(100) CoPt surface (P4/nmm), 10.7 Å slab; r²SCAN; mean NN distance 2.467 Å; film thickness (nucleus to nucleus) 9.459 Å; shortest interatomic distance 2.339 Å
(101) Ti₄CuBi₂ surface (I4/mcm), 6.5 Å slab; r²SCAN; mean NN distance 2.608 Å; film thickness (nucleus to nucleus) 5.611 Å; shortest interatomic distance 2.401 Å
(100) ordered Cd₀.₄Zn₀.₆S surface (C2), 8.8 Å slab; HSE06; mean NN distance 2.306 Å; film thickness (nucleus to nucleus) 8.227 Å; shortest interatomic distance 2.157 Å
(100) Ru₂Co₂NiSi₁₀ surface (C2/m), 9.1 Å slab; r²SCAN; mean NN distance 2.291 Å; film thickness (nucleus to nucleus) 7.886 Å; shortest interatomic distance 2.202 Å
(100) Cd₅HgTe₆ surface (C2), 20.7 Å slab; HSE06; mean NN distance 2.813 Å; film thickness (nucleus to nucleus) 19.02 Å; shortest interatomic distance 2.777 Å
(101̄1) Yb₅Si₃ surface (P6₃/mcm), 11.9 Å slab; r²SCAN; mean NN distance 2.842 Å; film thickness (nucleus to nucleus) 11.00 Å; shortest interatomic distance 2.600 Å
(010) Ti₃In₂Se₆ surface (C2/m), 16.0 Å slab; r²SCAN; mean NN distance 2.613 Å; film thickness (nucleus to nucleus) 14.98 Å; shortest interatomic distance 2.401 Å
(100) SrCuMnGe₂ surface (I4̄m2), 6.3 Å slab; PBEsol; mean NN distance 2.547 Å; film thickness (nucleus to nucleus) 4.395 Å; shortest interatomic distance 2.345 Å
In2Se (Cmcm), (001) surface, 12.0 Å film; r²SCAN; mean NN distance 2.857 Å; film thickness (nucleus to nucleus) 9.707 Å; shortest interatomic distance 2.820 Å
(110) Y₄PtIn₃ surface (P4/mmm), 7.5 Å slab; r²SCAN; mean NN distance 3.128 Å; film thickness (nucleus to nucleus) 5.073 Å; shortest interatomic distance 2.790 Å
(100) PdNiP surface (P4/nmm), 14.3 Å slab; r²SCAN; mean NN distance 2.253 Å; film thickness (nucleus to nucleus) 13.06 Å; shortest interatomic distance 2.164 Å
Sn₃TeSe₈ (R3̄m), nanosheet, 1 layer thick; r²SCAN+D3(BJ); mean NN distance 2.723 Å; out-of-plane distance between the outermost atoms 3.218 Å; lattice parameter a 7.696 Å
BaSr2Zn (P4mm), (110) surface, 8.5 Å film; r²SCAN; mean NN distance 3.553 Å; film thickness (nucleus to nucleus) 5.979 Å; shortest interatomic distance 3.215 Å
(100) Ta₈Pt surface (I4/mmm), 19.2 Å slab; r²SCAN; mean NN distance 2.801 Å; film thickness (nucleus to nucleus) 17.51 Å; shortest interatomic distance 2.743 Å
Pd6Au5In (Immm), (001) surface, 12.5 Å film; r²SCAN; mean NN distance 2.755 Å; film thickness (nucleus to nucleus) 10.74 Å; shortest interatomic distance 2.708 Å
Mn3Sn (P63/mmc), (0001) surface, 6.4 Å film; PBEsol; mean NN distance 2.534 Å; film thickness (nucleus to nucleus) 4.751 Å; shortest interatomic distance 2.484 Å
(100) TiCoGe surface (Pnma), 12.3 Å slab; r²SCAN; mean NN distance 2.385 Å; film thickness (nucleus to nucleus) 11.37 Å; shortest interatomic distance 2.307 Å
(112̄0) Al₄PAsSb₂ surface (P3m1), 6.2 Å slab; HSE06; mean NN distance 2.475 Å; film thickness (nucleus to nucleus) 4.906 Å; shortest interatomic distance 2.299 Å
(010) ordered InP₀.₂As₀.₈ surface (Imm2), 10.7 Å slab; HSE06; mean NN distance 2.599 Å; film thickness (nucleus to nucleus) 9.026 Å; shortest interatomic distance 2.593 Å
(001) Sc₂Zr₂N₃ surface (C2/m), 10.9 Å slab; r²SCAN; mean NN distance 2.161 Å; film thickness (nucleus to nucleus) 9.226 Å; shortest interatomic distance 2.081 Å
(001) MgSc₃In surface (Cmcm), 9.3 Å slab; r²SCAN; mean NN distance 3.045 Å; film thickness (nucleus to nucleus) 7.319 Å; shortest interatomic distance 3.005 Å
Ti2Ni2Ga (P4/mbm), (100) surface, 10.0 Å film; r²SCAN; mean NN distance 2.452 Å; film thickness (nucleus to nucleus) 8.597 Å; shortest interatomic distance 2.362 Å
(110) Pb₃SnSe₃Te surface (P4mm), 12.6 Å slab; r²SCAN; mean NN distance 2.853 Å; film thickness (nucleus to nucleus) 9.564 Å; shortest interatomic distance 2.784 Å
(100) YPdAs₂ surface (P4/nmm), 12.0 Å slab; r²SCAN; mean NN distance 2.603 Å; film thickness (nucleus to nucleus) 11.30 Å; shortest interatomic distance 2.342 Å
(100) ordered AgTe₀.₅S₀.₅ surface (Cmc2₁), 8.9 Å slab; r²SCAN; mean NN distance 2.489 Å; film thickness (nucleus to nucleus) 7.551 Å; shortest interatomic distance 2.404 Å
(110) BaPdCuGa₂ surface (P4/nmm), 10.9 Å slab; r²SCAN; mean NN distance 2.656 Å; film thickness (nucleus to nucleus) 9.062 Å; shortest interatomic distance 2.418 Å
(001) Mn₂Zn₅ surface (C2/c), 10.2 Å slab; r²SCAN (remark: not the ground state); mean NN distance 2.613 Å; film thickness (nucleus to nucleus) 9.574 Å; shortest interatomic distance 2.509 Å
(110) Sc₄Ni₅Zn surface (P4/mmm), 6.6 Å slab; r²SCAN; mean NN distance 2.575 Å; film thickness (nucleus to nucleus) 4.608 Å; shortest interatomic distance 2.367 Å
(001) barite-type TlO₄Cl surface, 3.7 Å slab; HSE06; mean NN distance 1.698 Å; film thickness (nucleus to nucleus) 2.547 Å; shortest interatomic distance 1.432 Å
(100) Pb₃Sn₂S₄Se surface (I4mm), 4.2 Å slab; HSE06; mean NN distance 2.680 Å; film thickness (nucleus to nucleus) 2.353 Å; shortest interatomic distance 2.641 Å
(112̄0) In₂Al₃P₃Sb₂ surface (R3m), 8.3 Å slab; r²SCAN; mean NN distance 2.498 Å; film thickness (nucleus to nucleus) 7.851 Å; shortest interatomic distance 2.316 Å
(010) Zr₂TiN₂ surface (C2/m), 4.6 Å slab; r²SCAN; mean NN distance 2.102 Å; film thickness (nucleus to nucleus) 2.510 Å; shortest interatomic distance 2.037 Å